{"compound": "diamond-cubic germanium", "system": "F in an interstitial position complexed with a vacancy, at the measured lattice, charge -2, spin 1/2, about C1 symmetry, nucleus: Ge with 4 Ge at 2.45 to 2.49 Å, 7.57 Å from the atom with the most spin", "method": "HSE06", "remark": "probably depends on the cell's size; sensitive to the k-mesh; the isotropic part lacks core polarization", "a_iso(⁷³Ge) [MHz]": -10.2, "anisotropic ⁷³Ge hyperfine coupling constant b (A∥ = a + 2b) [MHz]": -1.83}